DFT results

| Crystal | Space group | System | Theory | Remark | Result | experiment |
|---|---|---|---|---|---|---|
| Ba3Mg2 | P4/mmm | - | r2SCAN meta-GGA | - | formation energy -0.04 eV/atom | - |
| SrFeRhAs₂(100) | I4̄m2, #119 | 4.0 Å thick film | HSE06 hybrid DFT | - | largest spin moment on one atom 3.106 μB | - |
| TiMo₂(110) | I4/mmm, #139 | 11.0 Å thick film | r2SCAN+SOC | - | work function 4.54 eV | - |
| ZrSn4S2Se8 | Cm | - | r2SCAN+D3(BJ)+SOC | doubtful: it includes the strain energy of another functional's geometry | formation energy -0.67 eV/atom | - |
| Zr₄O | R3̄, #148 | - | HSE06 hybrid DFT | - | density of states within about 0.4 eV of the Fermi level 0.399 states/eV per atom | - |
| Cu4Rh2Ti5Al | I4mm | - | MACE-MPA-0 (machine-learned potential) | - | bulk modulus 140 GPa | - |
| Ba₃Mg₂As₄ | C2/m, #12 | - | SevenNet-l3i5 (machine-learned potential) | - | bulk modulus 37 GPa | - |
| Ti2Fe | I4/mmm | (110) surface, 12.5 Å film | HSE06 hybrid DFT | - | density of states within about 0.2 eV of the Fermi level 0.531 states/eV per atom | - |
| YInGeS₄ | P2₁, #4 | Y_In[0] center, 28-atom supercell, referenced to the pure elements | PET-MAD-S 1.6 (machine-learned potential) | - | formation energy -2.52 eV | - |
| Nb₆WC₂N₅ | P1, #1 | C_N[0] center (site 2 of 5), 28-atom supercell, referenced to the pure elements | DFT (PBEsol) | - | formation energy 1.88 eV | - |
| Pd2AuSn4 | R-3m | - | HSE06 hybrid DFT | - | density of states within about 0.4 eV of the Fermi level 0.304 states/eV per atom | - |
| CdHgTe2 | I-42d | - | HISS | - | computed band gap 1.00 eV | - |
| BNbO₄(110) | F4̄3m, #216 | 5.4 Å thick film | HSE06 hybrid DFT | - | mean distance to the nearest neighbour 1.512 Å; distance between the film's outermost nuclei 4.633 Å; shortest distance between two atoms 1.271 Å | - |
| MgHfPtZn | F-43m | neutral Hf-on-Mg antisite, 32-atom cell, from the pure elements | r2SCAN meta-GGA | - | formation energy 0.21 eV | - |
| CoPtZn₂(110) | Fm3̄m, #225 | 10.4 Å thick film | DFT (PBEsol) | doubtful | density of states within about 0.2 eV of the Fermi level 0.909 states/eV per atom; spin polarisation near the Fermi level -54.86 %; largest spin moment on one atom 1.185 μB | - |
| face-centered cubic Ir(311) | - | 6.9 Å thick film | HSE06 hybrid DFT | - | density of states within about 0.2 eV of the Fermi level 0.888 states/eV per atom | - |
| BeCu2I4 | I-42m | neutral Be interstitial, 35-atom cell, from the pure elements | HSE06 hybrid DFT | doubtful: it includes the strain energy of another functional's geometry | formation energy 2.23 eV | - |
| Ba₄CuZn | P4/mmm, #123 | - | r2SCAN meta-GGA | - | computed band gap 0.00 eV | - |
| Ru₂Si(010) | Pnma, #62 | 4.0 Å thick film | BEEF-vdW | doubtful: it includes the strain energy of another functional's geometry | surface energy 2.23 J/m2 | - |
| Ta7In | Cmmm | Hg substituting for In, 25% Hg | r2SCAN meta-GGA | - | lattice constant a 6.590 Å; lattice constant b 13.10 Å; lattice constant c 3.401 Å; mean distance from the doped site to its 14 nearest neighbours 3.113 Å; change in volume per atom -0.358 % | - |
| anti-rutile Ti₂N | - | - | HSE12 | - | density of states within about 0.4 eV of the Fermi level 0.312 states/eV per atom | - |
| InNbO₄ | P2/c, #13 | - | DFT (PBEsol) | - | bulk modulus 174 GPa | bulk modulus 179 GPa (wolframite) |
| Cu8Se | I4/mmm | - | PET-MAD-S 1.6 (machine-learned potential) | - | bulk modulus 119 GPa | - |
| MgPb₆S₇ | P1̄, #2 | P_S center (site 4 of 4), 1/14 substitution | r2SCAN meta-GGA | - | substitution energy 2.27 eV | - |